* CNiZr₂ (#63): r2SCAN Zr 4d contribution to N(EF) in states per eV per Zr atom 0.51, Ni 3d contribution to N(EF) in states per eV per Ni atom 0.34, C 2p contribution to N(EF) in states per eV per C atom 0.13